Computed values

When Nb replacing Ca in brownmillerite-type Ca<sub>2</sub>Al<sub>2</sub>O<sub>5</sub> (1 in every 8 substituted) is calculated with BEEF-vdW (remark: doubtful: it includes the strain energy of another functional's geometry), the substitutional energy is 5.35 eV.
When Ge replacing Ti in C15 TiCo<sub>2</sub> (1 in every 8 substituted) is calculated with MS-PBEl, the substitutional energy is -1.09 eV.
When La replacing Ca (next to 1 Ca, 12 Pt and 3 Sr) in ordered Sr<sub>0.25</sub>Ca<sub>0.75</sub>Pt<sub>2</sub> (Cm, no. 8) (1 in every 9 substituted) is calculated with r2SCAN+SOC (remark: doubtful: it includes the strain energy of another functional's geometry), the substitutional energy is -0.49 eV.
We ran HSE on Ni substituting for Co in Ru3CoAl4 (P4/mmm) (1 in 4) and found that its substitutional energy is -0.86 eV.
We ran BEEF-vdW on Cd replacing Zn in Cu<sub>2</sub>ZnSiSe<sub>4</sub> (Pmn2<sub>1</sub>, no. 31) (1 in every 4 substituted) (remark: doubtful: it includes the strain energy of another functional's geometry) and found that its substitutional energy is 0.20 eV.
We ran MACE-MPA-0 (machine-learned potential) on N replacing Se (next to 1 Ta and 2 W) in Ta<sub>2</sub>NbWSe<sub>8</sub> (Pmm2, no. 25) (1 in every 16 substituted) (remark: doubtful: it includes the strain energy of another functional's geometry) and found that its substitutional energy is 1.31 eV.
When Co replacing Cu in Cu<sub>6</sub>GaO<sub>8</sub> (I4/mmm, no. 139) (1 in every 12 substituted) is calculated with GGA-PBEsol (remark: doubtful), the substitutional energy is -0.60 eV.
When Mn replacing Cu in quadruple perovskite SrFe<sub>4</sub>Cu<sub>3</sub>O<sub>12</sub> (1 in every 6 substituted) is calculated with r²SCAN (remark: doubtful), the substitutional energy is -3.43 eV.
We ran r²SCAN on the C_N defect in CoNi2AuN (#10) (1/6 substitution) (remark: doubtful) and found that its substitutional energy is 0.73 eV.
When Li replacing Zn (site 1 of 4) in Zn<sub>6</sub>SeTe<sub>5</sub> (Pmm2, no. 25) (1 in every 12 substituted) is calculated with HSE, the substitutional energy is 0.38 eV.
When W substituting for Mo in Mo2RhCo (P4/mmm) (1 in 16) is calculated with vdW-DF3-opt2 (remark: doubtful: it includes the strain energy of another functional's geometry), the substitutional energy is 0.03 eV.
When Zn replacing Pt in La<sub>4</sub>Pt (I4/m, no. 87) (1 in every 5 substituted) is calculated with r²SCAN, the substitutional energy is 1.63 eV.